Simulation summary

[HSE06] Y5O7 (C2/m), +1.5% uniaxial deformation along [010]: density of states within about 0.4 eV of the Fermi energy = 0.105 states/eV per atom, strain energy per atom = 2.332 meV/atom, uniaxial stress σ (positive in tension) = 3.712 GPa